| Compound | Symmetry | Case | Functional | Remark | Transverse orbital magnetoresistance Δρ/ρ at Bλ = 100 T nm (averaged over three axes) [%] | Transverse orbital magnetoresistance Δρ/ρ at Bλ = 1000 T nm (averaged over three axes) [%] | Orbital magnetoresistance with field parallel to current (average of three axes, B times mean free path = 100 T nm) [%] | Orbital magnetoresistance with field parallel to current (average of three axes, B times mean free path = 1000 T nm) [%] |
|---|---|---|---|---|---|---|---|---|
| BaNi2Si2 | No. 63 | r2SCAN-relaxed structure, b < a < c | HSE06 + Boltzmann transport with a constant mean free path | not checked against measurements | 1.3 | 19 | 0.57 | 6.5 |